DFT results

rev-vdW-DF2 predicts that the bond scission of adsorbed CH₃CHC(O)CHCHCHC that gives CH₃CHC(O)CCHCHC* and H* on iridium (111) has a C–H distance in the transition state, breaking bond of 1.49 Å, a ν_imag of the transition state (magnitude, slab frozen) of 748 cm⁻¹, a Q_ads^TS (Bader, net) of -0.65 e and a ZPE correction to the forward barrier of -0.16 eV.
rev-vdW-DF2 gives the reaction Ru(C6H6)(chd)* → Ru(cyclo[CCHCHCHCHCH])(chd)* + H* on Ru(0001) precovered with 2.5 CN per nm² (1.59 nm² cell, chd: 1,3-cyclohexadiene) a C–H distance in the transition state, breaking bond of 1.57 Å, a ν_imag of the transition state (magnitude, slab frozen) of 854 cm⁻¹, a Q_ads^TS (Bader, net) of 0.04 e and a ZPE correction to the forward barrier of -0.14 eV.
rev-vdW-DF2 predicts that the reaction CH2CCCHCHC* → CHCCCHCHC* + H* on Rh(211) has a C–H distance in the transition state, breaking bond of 1.52 Å, a ν_imag of the transition state (magnitude, slab frozen) of 865 cm⁻¹, a Q_ads^TS (Bader, net) of -0.87 e and a ZPE correction to the forward barrier of -0.20 eV.
rev-vdW-DF2 predicts that the reaction Mo(CH2CHCHCH2)2* + O* → Mo(CH2CHCHCH2)(CH2CHCCH2)* + OH* on Mo(110) (remark: the barrier may be far too high, as the path may not begin at the reactant's lowest pose) has a C–H distance in the transition state, breaking bond of 1.53 Å, a TS H···O distance (bond formation) of 1.22 Å, a ν_imag of the transition state (magnitude, slab frozen) of 1402 cm⁻¹, a Q_ads^TS (Bader, net) of -2.38 e and a ZPE correction to the forward barrier of -0.06 eV.
rev-vdW-DF2 gives the reaction CH3N(C)CH2CNCH* + O* → CH3N(C)CH2CNC* + OH* on Ni(111) a C–H distance in the transition state, breaking bond of 1.36 Å, a TS H···O distance (bond formation) of 1.27 Å, a ν_imag of the transition state (magnitude, slab frozen) of 1541 cm⁻¹, a Q_ads^TS (Bader, net) of -1.53 e and a ZPE correction to the forward barrier of -0.15 eV.
rev-vdW-DF2 predicts that the reaction CH3C(CH)CH2* → CH2C(CH)CH2* + H* on Al/Ir-terminated IrAl(110) has a C–H distance in the transition state, breaking bond of 1.60 Å, a ν_imag of the transition state (magnitude, slab frozen) of 841 cm⁻¹, a Q_ads^TS (Bader, net) of -0.70 e and a ZPE correction to the forward barrier of -0.18 eV.
rev-vdW-DF2 gives the reaction Ti(N(CH3)2)* → Ti(CH3NCH2)* + H* on Si-terminated C54-TiSi2(111) (remark: the barrier may be too low, as DFT didn't follow the whole path) a C–H distance in the transition state, breaking bond of 1.87 Å, a ν_imag of the transition state (magnitude, slab frozen) of 486 cm⁻¹, a Q_ads^TS (Bader, net) of 0.61 e and a ZPE correction to the forward barrier of -0.18 eV.
rev-vdW-DF2 predicts that the reaction Ni(iPr-dad)2* → Ni(CH3CH(CH3)NCHCHNC(CH3)CH3)(iPr-dad)* + H* on Al/Ni-terminated NiAl(110) precovered with 12.2 Al per nm² (1.64 nm² cell, iPr-dad: 1,4-diisopropyl-1,4-diazabutadiene) has a C–H distance in the transition state, breaking bond of 1.80 Å, a ν_imag of the transition state (magnitude, slab frozen) of 191 cm⁻¹, a Q_ads^TS (Bader, net) of -0.81 e and a ZPE correction to the forward barrier of -0.14 eV.
rev-vdW-DF2 predicts that the reaction Ti(CH3CH(CH2)CH3)F3* → Ti(CH3C(CH2)CH3)F3* + H* on Al-terminated Al3Ti(110) (remark: the barrier may be too low, as DFT didn't follow the whole path) has a C–H distance in the transition state, breaking bond of 1.46 Å, a ν_imag of the transition state (magnitude, slab frozen) of 469 cm⁻¹, a Q_ads^TS (Bader, net) of -1.58 e and a ZPE correction to the forward barrier of -0.13 eV.
rev-vdW-DF2 predicts that CH₂NH* dissociation to CHNH* + H* on the Al₃Sc(111) surface exposing both Al and Sc has a C–H distance in the transition state, breaking bond of 1.64 Å, a ν_imag of the transition state (magnitude, slab frozen) of 849 cm⁻¹, a Q_ads^TS (Bader, net) of -1.79 e and a ZPE correction to the forward barrier of -0.13 eV.
rev-vdW-DF2 predicts that the bond scission of adsorbed CH₃NHCH₂ that gives CH₃NHCH* and H* on cobalt (0001) has a C–H distance in the transition state, breaking bond of 1.62 Å, a ν_imag of the transition state (magnitude, slab frozen) of 808 cm⁻¹, a Q_ads^TS (Bader, net) of -0.29 e and a ZPE correction to the forward barrier of -0.15 eV.
rev-vdW-DF2 gives the conversion of cyclo[CH(CH₂CH₃)CH₂CH₂CH₂CH₂]* to cyclo[C(CH₂CH₃)CH₂CH₂CH₂CH₂]* + H* over IrSi(011) (Si-terminated, axes chosen so that b < a < c) a C–H distance in the transition state, breaking bond of 1.53 Å, a ν_imag of the transition state (magnitude, slab frozen) of 1268 cm⁻¹, a Q_ads^TS (Bader, net) of -0.28 e and a ZPE correction to the forward barrier of -0.15 eV.
rev-vdW-DF2 gives the reaction Mo(N(CH3)2)4* → Mo(CH3NCH2)(N(CH3)2)3* + H* on Si-terminated hexagonal MoSi2(10-11) (remark: the barrier may be too low, as DFT didn't follow the whole path) a C–H distance in the transition state, breaking bond of 1.71 Å, a ν_imag of the transition state (magnitude, slab frozen) of 114 cm⁻¹, a Q_ads^TS (Bader, net) of -0.44 e and a ZPE correction to the forward barrier of -0.21 eV.